DFT results

Li9NS3 (Pm-3m), neutral N-on-S antisite, 52-atom cell, from the pure elements by DFT (PBEsol) → E$_{form}$ 4.61 eV
Hf$_{3}$Ti$_{2}$W$_{3}$C$_{4}$ (P3m1, #156), W$_{Hf}^{×}$ (site 2 of 3), supercell size: 48 atoms, reference: pure elements by DFT (PBEsol) → E$_{form}$ 0.26 eV
CaPt3Cu2 (P6/mmm), neutral Ca interstitial, 36-atom cell, from the pure elements by MS1 (remark: doubtful: it includes the strain energy of another functional's geometry) → E$_{form}$ 0.29 eV
CaMgAu$_{2}$ (P4/mmm, #123), Mg$_{Ca}^{×}$, supercell size: 32 atoms, reference: pure elements by DFT (r2SCAN) → E$_{form}$ 0.61 eV
CaMg$_{4}$Ir (Pmma, #51), Ca$_{Ir}^{×}$, supercell size: 24 atoms, reference: pure elements by mBEEF (remark: doubtful: it includes the strain energy of another functional's geometry) → E$_{form}$ 3.48 eV
Ti$_{7}$Al (Fm$\bar{3}$m, #225), v$_{Ti}^{×}$ (next to 2 Al and 10 Ti), 32-site supercell, μ_Ti at the Ti-rich limit by optB88-vdW (remark: doubtful: it includes the strain energy of another functional's geometry) → E$_{form}$ 1.94 eV
Zr$_{2}$PtPd$_{5}$ (Pbam, #55), v$_{Pt}^{×}$, supercell size: 32 atoms, reference: pure elements by PET-OMAD-S (machine-learned potential) → E$_{form}$ 2.69 eV
La$_{8}$AgGa$_{2}$ (P$\bar{1}$, #2), v$_{Ga}^{×}$, supercell size: 33 atoms, reference: pure elements by hybrid DFT (HSE06) (remark: doubtful: it includes the strain energy of another functional's geometry) → E$_{form}$ 1.60 eV
RhZnSb (F$\bar{4}$3m, #216), v$_{Zn}^{×}$, supercell size: 24 atoms, reference: pure elements by DFT (r2SCAN) → E$_{form}$ 0.95 eV
Y$_{4}$InSnC$_{2}$ (P$\bar{6}$m2, #187), Y$_{In}^{×}$, supercell size: 32 atoms, reference: pure elements by MACE-MPA-0 (machine-learned potential) → E$_{form}$ 1.01 eV
Au$_{6}$Cu$_{3}$Ga$_{2}$ (P$\bar{1}$, #2), v$_{Au}^{×}$ (next to 6 Au, 4 Cu and 2 Ga), supercell size: 33 atoms, reference: pure elements by hybrid DFT (HSE06) (remark: doubtful: it includes the strain energy of another functional's geometry) → E$_{form}$ 0.47 eV
Sc4O (Pm-3m), neutral O interstitial, 35-atom cell, O-rich by DFT (PBEsol) → E$_{form}$ -6.27 eV
La$_{2}$FeNiGe$_{4}$ (Amm2, #38), Ni$_{Fe}^{×}$, supercell size: 32 atoms, reference: pure elements by DFT (PBEsol) (remark: doubtful) → E$_{form}$ -1.15 eV
Au$_{2}$Cu (P$\bar{6}$2m, #189), N$_{i}^{×}$, 27-site supercell, μ_Au at the Au-rich limit by PET-MAD-S 1.6 (machine-learned potential) → E$_{form}$ 2.97 eV
TaWMo2S8 (Pm), neutral W-on-Mo antisite (site 2 of 2), 24-atom cell, from the pure elements by HSE06+D3(BJ) (remark: doubtful: it includes the strain energy of another functional's geometry) → E$_{form}$ 0.16 eV
Ge$_{3}$Si$_{6}$C (Imm2, #44), v$_{Si}^{×}$ (site 4 of 6), supercell size: 50 atoms, reference: pure elements by DFT (PBEsol) → E$_{form}$ 1.56 eV
La$_{3}$CrAlS$_{7}$ (P6$_{3}$, #173), v$_{S}^{×}$ (site 3 of 3), supercell size: 24 atoms, reference: pure elements by r²SCAN+rVV10 (remark: doubtful: the cells may differ in a second way, such as a distortion that only some of them made, so their differences needn't come from the stated change) → E$_{form}$ 4.02 eV
Pb7SnSe8 (P-1), neutral Pb vacancy (site 2 of 4), 32-atom cell, from the pure elements by r²SCAN+rVV10+SOC (remark: doubtful: it includes the strain energy of another functional's geometry) → E$_{form}$ 1.51 eV
Ti$_{4}$Zr$_{2}$C$_{5}$ (R$\bar{3}$m, #166), Zr$_{Ti}^{×}$ (site 1 of 2), supercell size: 33 atoms, reference: pure elements by hybrid DFT (HSE06) (remark: doubtful: it includes the strain energy of another functional's geometry) → E$_{form}$ 0.37 eV
Sc$_{2}$Rh$_{4}$Pt$_{2}$B (I4/mmm, #139), Rh$_{Pt}^{×}$, supercell size: 36 atoms, reference: pure elements by DFT (r2SCAN) → E$_{form}$ 0.53 eV
ordered Sn$_{0.25}$Ge$_{0.75}$Te (R3m, #160), Ge$_{Sn}^{×}$, supercell size: 32 atoms, reference: pure elements by DFT (PBEsol) → E$_{form}$ 0.19 eV
Fe$_{2}$ZnGa (P4/mmm, #123), v$_{Fe}^{×}$, supercell size: 32 atoms, reference: pure elements by DFT (r2SCAN) → E$_{form}$ 0.93 eV
Ru$_{3}$CuAl$_{4}$ (P4/mmm, #123), v$_{Ru}^{×}$ (site 1 of 3), supercell size: 32 atoms, reference: pure elements by DFT (PBEsol) → E$_{form}$ 1.38 eV
In8N3As5 (I-4m2), neutral N vacancy (site 1 of 2), 32-atom cell, from the pure elements by hybrid DFT (HSE06) (remark: doubtful: it includes the strain energy of another functional's geometry) → E$_{form}$ 0.20 eV
In3Ga3P4As2 (Pmm2), neutral O interstitial, 24-atom cell, from the pure elements by DFT (r2SCAN) → E$_{form}$ -1.65 eV
LiSc2RuO6 (P21/c), neutral O vacancy (site 2 of 3), 40-atom cell, from the pure elements by DFT (PBEsol) (remark: not the ground state) → E$_{form}$ 3.54 eV
La$_{2}$Ni$_{3}$AgSi$_{4}$ (P$\bar{4}$m2, #115), Ag$_{Si}^{×}$ (site 1 of 3), supercell size: 30 atoms, reference: pure elements by DFT (r2SCAN) → E$_{form}$ 1.78 eV
CdHg$_{2}$ZnTe$_{4}$ (P$\bar{4}$m2, #115), Hg$_{Zn}^{×}$, supercell size: 32 atoms, reference: pure elements by DFT (LDA) → E$_{form}$ 0.51 eV
Sc3Si5 (P31m), neutral Si vacancy (3-fold site), 24-atom cell, Sc-rich by DFT (r2SCAN) → E$_{form}$ -0.19 eV
RuCo$_{2}$Cu (P4/mmm, #123), Co$_{Ru}^{×}$, supercell size: 32 atoms, reference: pure elements by DFT (r2SCAN) (remark: doubtful: it includes the strain energy of another functional's geometry) → E$_{form}$ -0.37 eV
Cu6NbO8 (Fm-3m), neutral Cu vacancy, 30-atom cell, from the pure elements by DFT (r2SCAN) → E$_{form}$ -0.14 eV
WSi$_{5}$C$_{6}$ (Pmm2, #25), v$_{W}^{×}$, supercell size: 48 atoms, reference: pure elements by DFT (r2SCAN) → E$_{form}$ 1.76 eV